Formula; Space group; System; Method; Remark; Theoretical bandgap energy [eV]
CoPtNi2Si5; P3m1; -; r²SCAN+rVV10; -; 0.00
LaSbP2; Cm; (010) surface, 7.9 Å film; PBEsol+D3(BJ); doubtful: the gap is so narrow that the bands may be crossed or inverted; 0.05
Co4CuAl5; P4/mmm; -; HSE12s; -; 0.00
Al2Co3Mg; -; film with its surfaces parallel to the (110) planes, approx. thickness 8 Å, Ga instead of the outermost Al; r2SCAN meta-GGA; -; 0.00